DFT results

## RuAl [Pm-3m], Re on Ru's site
PBEsol on r2SCAN geometries results
remark: not checked against measurements
solution energy (against bulk Re and bulk Ru): 1.24 eV

## cubic hafnium nitride [Fm-3m], vanadium dopant on a Hf site
DFT (r2SCAN) results
remark: not checked against measurements
solution energy (against bulk V and bulk Hf): 1.02 eV